GGA-PBEsol gives monoclinic (P21/c) ZrO2 with La on 12.5% of the cation sites and compensating vacancies on 3.12% of the O sites, with the dopants filling adjacent cation planes in turn, normal to the polar phase's a axis (stress-free, Zr28La4O62 cell) (remark: not checked against measurements; a more distorted form of the stress-free polar phase is lower) an energy relative to the polar Pca21 phase of -29.1 meV per formula unit.
HSE06 on r2SCAN+rVV10 geometries predicts that P42/nmc HfO2 containing 3.12 cation% Ca, compensating O vacancies on 1.56% and further uncompensated O vacancies on 1.56% of the O sites (0 GPa, Hf31CaO62 quasirandom supercell, single configuration) (remark: the same calculation in r2SCAN+rVV10 missed its lab check; the tetragonal cell is distorted, and is tetragonal only on average) has an energy relative to the polar Pca21 phase of 46.0 meV per formula unit.
GGA-PBEsol predicts that the antipolar Pbca phase of ZrO2 with Gd and Ta substituted on 12.5% and 12.5% of the cation sites, respectively (0 GPa, Zr24Gd4Ta4O64 quasirandom supercell, single configuration) (remark: not checked against measurements) has an energy relative to the polar Pca21 phase of -8.5 meV per formula unit.
GGA-PBEsol predicts that erbium-doped tetragonal ZrO2 (space group P42/nmc) with Er on 6.25% of its cation sites and compensating vacancies on 1.56% of its O sites (0 GPa, Zr30Er2O63 quasirandom supercell, single configuration) (remark: the same calculation in r2SCAN+rVV10 missed its lab check) has an energy relative to the polar Pca21 phase of -1.6 meV per formula unit.
HSE06 on r2SCAN+rVV10 geometries gives P21/c-ZrO2 (σij = 0 for all components) (remark: not checked against measurements) an energy relative to the polar Pca21 phase of -62.7 meV per formula unit.
HSE06 on r2SCAN+rVV10 geometries predicts that antipolar orthorhombic (Pbca) ZrO2 doped with 9.38 cat.% Ti (0 GPa, Zr29Ti3O64 quasirandom supercell, single configuration) (remark: not checked against measurements) has an energy relative to the polar Pca21 phase of 6.9 meV per formula unit.
GGA-PBEsol gives cation–anion co-doped tetragonal ZrO2 (P42/nmc) with Ga on 12.5% of cation sites and F on 6.25% of anion sites (0 GPa, Zr28Ga4O60F4 quasirandom supercell, single configuration) (remark: the same calculation in r2SCAN+rVV10 missed its lab check) an energy relative to the polar Pca21 phase of -9.6 meV per formula unit.
GGA-PBEsol gives monoclinic (P21/c) HfO2 with Al on 6.25% of the cation sites and compensating vacancies on 1.56% of the O sites, with the dopants filling adjacent cation planes in turn, normal to the polar phase's b axis (stress-free, Hf30Al2O63 cell) (remark: not checked against measurements) an energy relative to the polar Pca21 phase of -57.7 meV per formula unit.
r2SCAN+rVV10 predicts that (Al,Sc):Hf0.5Zr0.5O2, tetragonal P42/nmc, 6.25% Al plus 6.25% Sc cation-site substitution with compensating vacancies on 3.12% of O sites (0 GPa, Hf14Zr14Al2Sc2O62 quasirandom supercell, single configuration) (remark: this method missed its lab check; a more distorted form of the stress-free polar phase is lower; the tetragonal cell is distorted, and is tetragonal only on average) has an energy relative to the polar Pca21 phase of -27.3 meV per formula unit.
r2SCAN+rVV10 gives Sn-doped monoclinic HfO2 (P21/c) with 12.5% of cation sites substituted (0 GPa, Hf28Sn4O64 quasirandom supercell, single configuration) (remark: not checked against measurements) an energy relative to the polar Pca21 phase of -34.3 meV per formula unit.
GGA-PBEsol predicts that tetragonal (P42/nmc) HfO2 with Al on 12.5% of the cation sites, Ce on 6.25% of the cation sites and compensating vacancies on 3.12% of the O sites (stress-free, one quasi-random Hf26Al4Ce2O62 cell) (remark: the same calculation in r2SCAN+rVV10 missed its lab check; the tetragonal cell is distorted, and is tetragonal only on average) has an energy relative to the polar Pca21 phase of -40.0 meV per formula unit.
GGA-PBEsol predicts that O-deficient, Sb-doped monoclinic HfO2 (P21/c), 18.8% of cation sites holding Sb and 4.69% of O sites empty for charge neutrality (0 GPa, Hf26Sb6O61 quasirandom supercell, single configuration) (remark: not checked against measurements) has an energy relative to the polar Pca21 phase of -10.8 meV per formula unit.
DFT-LDA gives antipolar Pbca-Hf0.5Zr0.5O2 with 6.25% of the host cations replaced by yttrium and 1.56% of the oxygen sites left vacant to compensate (0 GPa, Hf15Zr15Y2O63 quasirandom supercell, single configuration) (remark: not checked against measurements) an energy relative to the polar Pca21 phase of -11.8 meV per formula unit.
r2SCAN+rVV10 predicts that monoclinic (P21/c) HfO2 with Nb on 3.12% of cation sites and N on 1.56% of anion sites (0 GPa, Hf31NbO63N quasirandom supercell, single configuration) (remark: not checked against measurements) has an energy relative to the polar Pca21 phase of -48.1 meV per formula unit.
DFT-LDA gives antipolar orthorhombic (Pbca) ZrO2 with La on 12.5% of the cation sites and F on 6.25% of the anion sites (stress-free, one quasi-random Zr28La4O60F4 cell) (remark: not checked against measurements) an energy relative to the polar Pca21 phase of -4.5 meV per formula unit.
GGA-PBEsol gives O-deficient, Sm-doped monoclinic ZrO2 (P21/c), 6.25% of cation sites holding Sm and 1.56% of O sites empty for charge neutrality (0 GPa, Zr30Sm2O63 quasirandom supercell, single configuration) (remark: not checked against measurements) an energy relative to the polar Pca21 phase of -38.4 meV per formula unit.
GGA-PBEsol gives antipolar Pbca-Hf0.5Zr0.5O2 with 6.25% of the host cations replaced by zinc and 3.12% of the oxygen sites left vacant to compensate (0 GPa, Hf15Zr15Zn2O62 quasirandom supercell, single configuration) (remark: not checked against measurements) an energy relative to the polar Pca21 phase of -8.0 meV per formula unit.
GGA-PBEsol predicts that monoclinic (P21/c) ZrO2 with Al on 12.5% of cation sites and F on 6.25% of anion sites (0 GPa, Zr28Al4O60F4 quasirandom supercell, single configuration) (remark: not checked against measurements; the polar phase is strongly distorted; a more distorted form of the stress-free polar phase is lower) has an energy relative to the polar Pca21 phase of -57.3 meV per formula unit.
r²SCAN gives boron-doped tetragonal ZrO2 (space group P42/nmc) with B on 6.25% of its cation sites and compensating vacancies on 1.56% of its O sites (0 GPa, Zr30B2O63 quasirandom supercell, single configuration) (remark: the same calculation in r2SCAN+rVV10 missed its lab check; the tetragonal cell is distorted, and is tetragonal only on average) an energy relative to the polar Pca21 phase of -23.8 meV per formula unit.
DFT-LDA predicts that barium-doped tetragonal HfO2 (space group P42/nmc) with Ba on 6.25% of its cation sites and compensating vacancies on 3.12% of its O sites (0 GPa, Hf30Ba2O62 quasirandom supercell, single configuration) (remark: the same calculation in r2SCAN+rVV10 missed its lab check; the tetragonal cell is distorted, and is tetragonal only on average) has an energy relative to the polar Pca21 phase of -5.7 meV per formula unit.
HSE06 on r2SCAN+rVV10 geometries gives (La,Gd):ZrO2, tetragonal P42/nmc, 3.12% La plus 3.12% Gd cation-site substitution with compensating vacancies on 1.56% of O sites (0 GPa, Zr30LaGdO63 quasirandom supercell, single configuration) (remark: the same calculation in r2SCAN+rVV10 missed its lab check) an energy relative to the polar Pca21 phase of 3.3 meV per formula unit.
r²SCAN gives orthorhombic HfO2 (Pbcn, nonpolar) with cation substitution levels of 6.25% La and 6.25% Sc and a compensating O-site vacancy fraction of 3.12% (0 GPa, Hf28La2Sc2O62 quasirandom supercell, single configuration) (remark: not checked against measurements) an energy relative to the polar Pca21 phase of 33.7 meV per formula unit.
r²SCAN predicts that P21/c Hf0.5Zr0.5O2 co-doped with 6.25% Al and 3.12% Ce on the cation sublattice, charge-compensated by vacancies on 1.56% of O sites (0 GPa, Zr15Hf14Al2CeO63 quasirandom supercell, single configuration) (remark: not checked against measurements) has an energy relative to the polar Pca21 phase of -43.8 meV per formula unit.
r²SCAN predicts that antipolar Pbca-ZrO2 with 3.12% of the host cations replaced by manganese and 1.56% of the oxygen sites left vacant to compensate (0 GPa, Zr31MnO63 quasirandom supercell, single configuration) (remark: not checked against measurements) has an energy relative to the polar Pca21 phase of -7.3 meV per formula unit.
GGA-PBEsol predicts that ZrO2:Al,Ta (12.5 and 12.5 cat%, respectively) in the monoclinic P21/c phase (0 GPa, Zr24Al4Ta4O64 quasirandom supercell, single configuration) (remark: not checked against measurements) has an energy relative to the polar Pca21 phase of -58.9 meV per formula unit.
r²SCAN gives antipolar Pbca-ZrO2 with 12.5% of the host cations replaced by bismuth and 3.12% of the oxygen sites left vacant to compensate (0 GPa, Zr28Bi4O62 quasirandom supercell, single configuration) (remark: not checked against measurements) an energy relative to the polar Pca21 phase of 7.2 meV per formula unit.
r²SCAN gives the antipolar Pbca phase of ZrO2 with Al and Ta substituted on 3.12% and 3.12% of the cation sites, respectively (0 GPa, Zr30AlTaO64 quasirandom supercell, single configuration) (remark: not checked against measurements) an energy relative to the polar Pca21 phase of -2.4 meV per formula unit.
r²SCAN gives antipolar Pbca-HfO2 with 9.38% of the host cations replaced by zinc and 4.69% of the oxygen sites left vacant to compensate (0 GPa, Hf29Zn3O61 quasirandom supercell, single configuration) (remark: not checked against measurements) an energy relative to the polar Pca21 phase of -8.8 meV per formula unit.
r2SCAN+rVV10 gives cadmium-doped tetragonal ZrO2 (space group P42/nmc) with Cd on 9.38% of its cation sites and compensating vacancies on 4.69% of its O sites (0 GPa, Zr29Cd3O61 quasirandom supercell, single configuration) (remark: this method missed its lab check; the polar phase is strongly distorted; the tetragonal cell is distorted, and is tetragonal only on average) an energy relative to the polar Pca21 phase of -61.2 meV per formula unit.
r2SCAN+rVV10 gives the monoclinic P21/c phase of ZrO2 with 6.25% substitutional Mo on the cation sublattice, compensated by vacancies on 3.12% of the same sublattice (0 GPa, Zr29Mo2O64 quasirandom supercell, single configuration) (remark: not checked against measurements) an energy relative to the polar Pca21 phase of -33.1 meV per formula unit.
r²SCAN gives monoclinic ZrO2 (P21/c) with compensating vacancies on 1.56% of the O sites and 6.25 cat.% Y successively filling adjacent cation planes perpendicular to the b axis of the polar phase (relaxed lattice, Zr30Y2O63 simulation cell) (remark: not checked against measurements) an energy relative to the polar Pca21 phase of -43.2 meV per formula unit.
r2SCAN+rVV10 predicts that tetragonal (P42/nmc) HfO2 with Al on 12.5% of the cation sites and compensating vacancies on 3.12% of the O sites, with the dopants clustered on neighbouring sites (relaxed lattice, Hf28Al4O62 simulation cell) (remark: this method missed its lab check; the tetragonal cell is distorted, and is tetragonal only on average) has an energy relative to the polar Pca21 phase of 1.0 meV per formula unit.